Calculated properties

harmonic transition-state theory on optB88-vdW//rev-vdW-DF2 run on the reaction CH3CH(CH3)OH* → CH3CH(CH2)OH* + H* on Mo(110) precovered with 2.9 (CH3)3CN per nm², 1.75 nm² cell (remark: the same calculation in rev-vdW-DF2 missed its lab check on clean surfaces' barriers; may be too fast, as any rise to the separated fragments isn't counted) finished: log10 of the forward rate constant in s⁻¹ (200 °C) = 3.8, log10 of the forward rate constant in s⁻¹ (300 °C) = 5.2, log10 of the forward rate constant in s⁻¹ (400 °C) = 6.2, log10 of the reaction probability per collision from the gas (300 °C, if the layer doesn't block it) = -6.7
HSE06 on r2SCAN geometries run on amorphous Ga-Zn oxide (Ga:Zn = 1:1), O atom (bonded to 1 Ga and 2 Zn; 2.82 Å from the defect) at interstitial H (charge -1; as H on metal; nearest metals Zn at 1.6 Å, Zn at 2.2 Å, Zn at 2.4 Å, Zn at 2.8 Å and Ga at 2.8 Å) (remark: such values missed their lab check; a learned potential made the glass; usually not the lowest form at this charge; includes a lasting rearrangement of the glass) finished: quadrupole coupling C_Q of ¹⁷O = 4.89 MHz